Computed values

* orthorhombic Fe₅Sn [Cmmm], fixed Fe₅Ge cell: DFT (r2SCAN) net magnetic moment 2.1 μB per atom
* cubic Mg₃NiO₄ [Pm3̄m], +1.5% [110] uniaxial strain: DD-RSH-CAM net magnetic moment 0.0 μB per atom
* CoRh2Pd [I-4m2]: SCAN net magnetic moment 1.0 μB per atom
* tetragonal HfMnAu₄ [P4/mmm], under 16 GPa: DFT (LDA) net magnetic moment 0.6 μB per atom
* tetragonal CrCoPt₂ [P4/mmm]: hybrid DFT (HSE06) (remark: doubtful: the cell isn't fully relaxed) net magnetic moment 1.5 μB per atom
* hexagonal GdNiAs [P6₃/mmc], fixed LaNiAs cell: DFT-PBEsol net magnetic moment 2.4 μB per atom
* rhombohedral CoNbO₃ [R3̄]: SCAN+rVV10 (remark: not the ground state) net magnetic moment 0.4 μB per atom
* cubic Co₂CuAl [Fm3̄m], fixed Rh₂CuAl cell: DFT (r2SCAN) net magnetic moment 0.7 μB per atom
* Fr2RhF5 [P4/mmm], -3% biaxial strain in the (001) plane: DFT (r2SCAN) net magnetic moment 0.0 μB per atom
* Ni7Ag [Fm-3m]: DFT (LDA) net magnetic moment 0.5 μB per atom
* tetragonal MnAg₈ [I4/mmm]: optB88-vdW (remark: not the ground state) net magnetic moment 0.5 μB per atom
* rhombohedral VInO₃ [R3̄]: hybrid DFT (HSE06) net magnetic moment 0.4 μB per atom
* rhombohedral Cu₂WBr₆ [R3̄]: HSEsol net magnetic moment 0.2 μB per atom
* FeF4 [Cmmm], +0.75% uniaxial strain along [100]: MS0 (remark: not the ground state) net magnetic moment 0.0 μB per atom
* monoclinic Ba₂Er₂O₅ [C2/m]: r2SCANh net magnetic moment 0.7 μB per atom
* L12 CrPd3 [Pm-3m]: DFT (r2SCAN) net magnetic moment 0.0 μB per atom